Simulation summary

Task: estimate the rigid-ion Morse (force field) result for GeO6SiSn (space group P312, No. 149).
Answer: G_Hill 135.2 GPa, VRH Young's modulus 342.9 GPa, stiffness matrix element C11 461.3 GPa, stiffness matrix element C12 183.7 GPa, stiffness matrix element C13 141.6 GPa and stiffness matrix element C33 377.0 GPa

Task: estimate the r²SCAN result for Ti2Ni2AlBi (space group I-42d).
Answer: G_Hill 73.54 GPa, VRH Young's modulus 185.1 GPa, stiffness matrix element C11 233.0 GPa, stiffness matrix element C12 79.21 GPa and stiffness matrix element C13 74.91 GPa